crystal & space group & system & observed & method & remark & result \\
\hline
LaGaSi & P-6m2 & - & - & DFT (PBEsol) & doubtful: two programs disagree under PBEsol & volume 21.7 Å^3/atom \\
NbRhCo4 & F-43m & - & - & DFT (PBEsol) & - & a-axis lattice constant 6.596 Å; density 9.989 g/cc; ⟨d$_{NN}$⟩ 2.460 Å \\
LiCuS & F-43m & - & - & PET-OMat-S (machine-learned potential) & - & formation energy from the elements -0.74 eV per atom \\
PtAg$_3$ & #221 & - & - & HSE12 & - & average DOS within approximately ±0.4 eV of the Fermi level 0.209 states/eV per atom \\
NbPdPt & I4mm & - & - & PET-OMat-S (machine-learned potential) & - & K$_0$ 204 GPa \\
Ga5Sb3N6As2 & P3m1 & - & - & WC & doubtful: it includes the strain energy of another functional's geometry & formation energy from the elements 0.11 eV per atom \\
hexagonal BN & - & +0.5% strain applied along the [11-20] axis & unstrained BN (hexagonal, P63/mmc): band gap 6.4 eV (approximate) & GFN1-xTB (tight binding) & - & theoretical band gap 4.01 eV \\
Sc$_4$Bi$_2$AsTe & #65 & - & - & PET-OMat-S (machine-learned potential) & - & formation energy from the elements -0.94 eV per atom \\
ordered GeS$_{0.2}$Se$_{0.2}$Te$_{0.6}$ & #8 & -1% equibiaxial strain in (001) & - & PET-OMAD-S (machine-learned potential) & - & volume 23.9 Å^3/atom \\
L12 AuCu3 & Pm-3m & - & - & MACE-MPA-0 (machine-learned potential) & - & lowest optical-branch frequency at the BZ center (negative for an imaginary mode) 109.8 cm^-1 \\
InAl2NAs2 & I-4m2 & +1% biaxial strain in the (001) plane & - & SCAN+rVV10 & - & strain energy 1.595 meV atom⁻¹; mean in-plane stress σ$_∥$ (positive = tensile) 1.425 GPa \\
ScHgZnAl & #216 & - & - & RPA@r2SCAN & - & formation energy from the elements -0.20 eV per atom \\
ordered InP$_{0.125}$As$_{0.625}$Sb$_{0.25}$ & #160 & - & - & DFT (r2SCAN) & metallic, and in good metals electrons carry most of the heat; the lattice part leaves out scattering by electrons, so may be too high & lowest optical-branch frequency at the BZ center (negative for an imaginary mode) 21.54 cm^-1; average κ$_L$ at 300 K 10.64 W/mK; phonon thermal conductivity perpendicular to the c-axis at 300 K 11.53 W/mK; c-axis lattice thermal conductivity at 300 K 8.868 W/mK; isotropic average of the lattice thermal conductivity tensor at 300 K in the absence of isotopic disorder 10.67 W/mK \\
Ti$_2$HfZn & #139 & - & - & vdW-DF2 & - & average DOS within approximately ±0.2 eV of the Fermi level 1.057 states/eV per atom; average Fermi velocity 2.061 10⁵ m/s \\
CrCu3Te3Se & R3m & - & - & PBEsol+DMFT & - & max. long-lived d moment (PM state) 1.803 Bohr magnetons; maximum instantaneous local moment of a d shell 2.641 Bohr magnetons; quasiparticle mass enhancement 1/Z 3.002 \\
Mn2FeCo3Si6 & C2/m & - & - & PET-OMat-S (machine-learned potential) & - & polycrystalline shear wave velocity 3.846 km s⁻¹; Debye temperature derived from elastic moduli 581.3 K \\